Simulation summary

Within PBEsol, Cs4SnGeBr12 (#166) (strained +1.12% in shear between [1-100] and [0001]) is found to have a computed band gap of 0.97 eV. Pt2Ni2GeSi3 (#6) (-0.8% isotropic strain within the (010) plane) was studied in PBE, where its electronic density of states near the Fermi level (within about 0.2 eV) equals 0.269 states/eV per atom. Within r2SCAN, NbWSi4 (Amm2) is found to have an electronic density of states near the Fermi level (within about 0.2 eV) of 0.532 states/eV per atom. BaPbHfZrO6 (#47) ([010] axis strained by +2%, remaining dimensions unchanged) was studied in r2SCAN, where its E_strained − E_unstrained equals 5.165 meV/atom and its stress along the uniaxial loading direction (positive for tension) equals 5.609 GPa. Mo2ZrN3 (#164) (-2% isotropic strain within the (0001) plane) was studied in PBE, where its electronic density of states near the Fermi level (within about 0.4 eV) equals 0.535 states/eV per atom, its E_strained − E_unstrained equals 16.01 meV/atom and its direction-averaged in-plane stress σip (positive for tension) equals -12.30 GPa. Within PBEsol, W3MoO12 (#8) is found to have a computed band gap of 1.07 eV. Within PBE, Ag2S (#224) is found to have a computed band gap of 1.72 eV. Experimentally, Ag2S (α) has a band gap of 1.0 eV (approximate). Within PBEsol, Hg2AsF (#160) is found to have a mean atomic volume of 24.3 Å^3/atom. Na2InSn (#216) was studied in PBEsol+D3(BJ), where its formation energy equals -0.18 eV/atom. Y2Sc2AlIn3N8 (#3) (-0.75% [001] uniaxial strain) was studied in PBE, where its E_strained − E_unstrained equals 0.622 meV/atom and its stress along the uniaxial loading direction (positive for tension) equals -2.100 GPa. Within PBE, ZrSi2O6 (C222) (+2% uniaxial strain along [100]) is found to have a mean atomic volume of 17.5 Å^3/atom. Within LDA, Ta2GeSn (P3m1) is found to have an electronic density of states near the Fermi level (within about 0.2 eV) of 0.540 states/eV per atom and an average Fermi velocity of 4.182 10⁵ m/s.